Tl2UPu2S6 (C2/m)
functional: HSE
calculated VBM–CBM gap: 2.06 eV

LiVTe3O12 (No. 3)
functional: HSE
calculated VBM–CBM gap: 3.19 eV

CsRbGeSe2S (No. 12)
functional: HSE
calculated VBM–CBM gap: 2.62 eV

Ba3Ca2Ge2N6 (No. 15)
functional: HSE
calculated VBM–CBM gap: 2.62 eV

Co4TeO8 (No. 2)
functional: HSE
calculated VBM–CBM gap: 2.25 eV

Ca2AgSbSe4 (No. 10)
functional: HSE
calculated VBM–CBM gap: 1.38 eV

KMnSbSe3 (No. 11)
functional: r²SCAN+rVV10
calculated VBM–CBM gap: 1.51 eV

Ta2MoO6 (No. 162)
functional: HSE
calculated VBM–CBM gap: 0.88 eV